Simulation summary

formula; system; functional; remark; result
freestanding (-111)-oriented monoclinic ZrO₂ (P21/c) thin film with a thickness of 5 cation layers; each surface carrying 3 added H₂O per 44 Å²; one-shot HSE06 on r2SCAN+rVV10 orbitals and geometries; "this method missed its lab check; sensitive to the arrangement of H; the k-mesh can miss a band edge"; ionisation energy from the bulk band edge (mean of both faces) 6.95 eV
freestanding (111)-oriented monoclinic Hf₀.₅Zr₀.₅O₂ (P21/c) thin film with a thickness of 8 cation layers; Hf/Zr/Hf/Zr plane sequence, bare faces; r2SCAN+rVV10; "the same calculation in HSE06 missed its lab check; the k-mesh can miss a band edge"; ionisation energy from the bulk band edge (mean of both faces) 7.31 eV
slab model of the cubic HfO₂ (111) surface (Fm-3m, free-standing, 2 cation layers); clean slab; one-shot HSE06 on r2SCAN+rVV10 orbitals and geometries; "this method missed its lab check; the k-mesh can miss a band edge"; ionisation energy from the bulk band edge (mean of both faces) 7.71 eV
a free-standing (112) film of 6 cation layers cut from anatase (I41/amd) TiO2; with 1 × (O replaced by NH) on each face per 29 Å² cell; r2SCAN+rVV10; "not checked against measurements; sensitive to the arrangement of H; the k-mesh can miss a band edge"; "ionisation potential averaged over the two faces 6.59 eV; mean electron affinity of the two faces 4.47 eV; computed band gap (counting any surface states) 2.1 eV"
free-standing (0001) film of 4 cation layers cut from layered hexagonal (P63/mmc) AlN; indices defined for lattice constants 3.3, 3.3, 4.1 Å, nothing adsorbed; HSE06 on r2SCAN+rVV10 geometries; "not checked against measurements; the k-mesh can miss a band edge"; "ionisation potential averaged over the two faces 6.27 eV; mean electron affinity of the two faces 1.50 eV; computed band gap (counting any surface states) 4.8 eV"